[DFT-r2SCAN] TaNbC [C2/m]: second-order elastic constant C46 = 8.2 GPa
[r2SCAN+rVV10] Ca3AuSb [No. 11]: Au–Au nearest-neighbor distance = 2.79 Å, Ca–Au nearest-neighbor distance = 2.85 Å, Ca–Sb nearest-neighbor distance = 3.17 Å
[r2SCAN+rVV10] C4H12Br4Se2Te [No. 14]: second-order elastic constant C44 = 6.3 GPa, second-order elastic constant C55 = 1.7 GPa, second-order elastic constant C66 = 8.4 GPa, second-order elastic constant C15 = 0.1 GPa, second-order elastic constant C25 = 1.4 GPa, second-order elastic constant C35 = 3.1 GPa
[DFT-r2SCAN] Zr9Mo4Ni [No. 194]: ε2^inter(3 eV) = 20, ε2^inter(5 eV) = 10